DFT results

crystal & symmetry & system & theory & remark & result \\
\hline
In$_2$Te$_5$(I) & No. 9 & n-type conduction & r2SCAN+SOC & The undoped crystal's own electrons and holes change the coefficient by 10 μV/K or more up to 10¹⁸ per cm³ at 900 K, and the second set's often at heavier doping and lower temperature too. Those values hang on the gap, and on giving electrons and holes the same relaxation time. r2SCAN usually makes a gap too narrow. HSE06 gives these bands a gap of 1.22 eV & thermopower at 600 K for a doping level of 1e+21 cm⁻³ -53 uV/K \\
SC16 GaAs & Pa-3 & holes & HSE06+SOC & - & thermopower at 600 K for a doping level of 1e+18 cm⁻³ -56 uV/K; thermopower at 600 K for a doping level of 1e+19 cm⁻³ 104 uV/K; thermopower at 600 K for a doping level of 1e+20 cm⁻³ 149 uV/K; thermopower at 600 K for a doping level of 1e+21 cm⁻³ 56 uV/K \\
Bi$_2$Ge$_3$Te$_6$ & No. 166 & n-type conduction & HSE06+SOC & - & thermopower at 600 K for a doping level of 1e+18 cm⁻³ 126 uV/K; thermopower at 600 K for a doping level of 1e+19 cm⁻³ -87 uV/K \\
Bi$_2$Te$_3$ & No. 12 & p-type carriers & r2SCAN+SOC & The undoped crystal's own electrons and holes change the coefficient by 10 μV/K or more up to 10¹⁹ per cm³ at 300 K, up to 10²⁰ at 600 K and up to 10²⁰ at 900 K, and the second set's often at heavier doping and lower temperature too. Those values, of which some even have their sign reversed, hang on the gap, and on giving electrons and holes the same relaxation time. r2SCAN usually makes a gap too narrow. HSE06 gives these bands a gap of 0.13 eV & thermopower at 600 K for a doping level of 1e+19 cm⁻³ 3 uV/K \\
ScAg$_2$YO$_4$ & No. 164 & n-type conduction & HSE06+SOC & - & thermopower at 600 K for a doping level of 1e+21 cm⁻³ -63 uV/K \\
FePS & No. 14 & n-type conduction & HSE06+SOC & - & thermopower at 600 K for a doping level of 1e+18 cm⁻³ -701 uV/K; thermopower at 600 K for a doping level of 1e+19 cm⁻³ -503 uV/K; thermopower at 600 K for a doping level of 1e+20 cm⁻³ -307 uV/K; thermopower at 600 K for a doping level of 1e+21 cm⁻³ -135 uV/K \\
NiGeS$_3$ & No. 12 & p-type carriers & HSE06+SOC & - & thermopower at 600 K for a doping level of 1e+18 cm⁻³ 671 uV/K; thermopower at 600 K for a doping level of 1e+19 cm⁻³ 473 uV/K; thermopower at 600 K for a doping level of 1e+20 cm⁻³ 277 uV/K \\
Pd$_3$CdO$_4$ & No. 223 & p-type carriers & HSE06+SOC & - & thermopower at 600 K for a doping level of 1e+18 cm⁻³ -58 uV/K; thermopower at 600 K for a doping level of 1e+19 cm⁻³ 283 uV/K; thermopower at 600 K for a doping level of 1e+20 cm⁻³ 328 uV/K; thermopower at 600 K for a doping level of 1e+21 cm⁻³ 173 uV/K \\
Bi$_3$AsSe$_3$ & No. 11 & p-type carriers & r2SCAN+SOC & The undoped crystal's own electrons and holes change the coefficient by 10 μV/K or more up to 10¹⁹ per cm³ at 300 K, up to 10²⁰ at 600 K and up to 10²⁰ at 900 K, and the second set's often at heavier doping and lower temperature too. Those values, of which some even have their sign reversed, hang on the gap, and on giving electrons and holes the same relaxation time. r2SCAN usually makes a gap too narrow. HSE06 gives these bands a gap of 0.04 eV & thermopower at 600 K for a doping level of 1e+18 cm⁻³ -26 uV/K; thermopower at 600 K for a doping level of 1e+19 cm⁻³ 32 uV/K \\
ZnS & P3m1 & electrons & HSE06+SOC & - & thermopower at 600 K for a doping level of 1e+18 cm⁻³ -378 uV/K; thermopower at 600 K for a doping level of 1e+19 cm⁻³ -191 uV/K; thermopower at 600 K for a doping level of 1e+20 cm⁻³ -59 uV/K \\
BeS & P63mc & holes & r2SCAN+SOC & - & thermopower at 600 K for a doping level of 1e+18 cm⁻³ 656 uV/K; thermopower at 600 K for a doping level of 1e+19 cm⁻³ 459 uV/K; thermopower at 600 K for a doping level of 1e+20 cm⁻³ 271 uV/K; thermopower at 600 K for a doping level of 1e+21 cm⁻³ 119 uV/K \\
orthoenstatite MgSiO$_3$ & - & n-type conduction & HSE & - & thermopower at 600 K for a doping level of 1e+18 cm⁻³ -476 uV/K; thermopower at 600 K for a doping level of 1e+19 cm⁻³ -282 uV/K; thermopower at 600 K for a doping level of 1e+20 cm⁻³ -112 uV/K \\